Crystal, System, Functional, "min. d(N–Ru), adsorbate N to surface Ru [angstrom]"
"HNEt2 adsorbed on Ru(0001), with a quarter layer of O in hcp hollows (2×2)", molecularly adsorbed at 0.99 per nm², rev-vdW-DF2, 2.33